PBE gives Cr3Si (Pm-3n) (+2.25% shear strain between [110] and [001]) a density of states within about 0.2 eV of the Fermi level of 0.686 states/eV per atom.
PBEsol predicts that W2MoGeSi5 (I4mm) has a density of states within about 0.2 eV of the Fermi level of 0.101 states/eV per atom.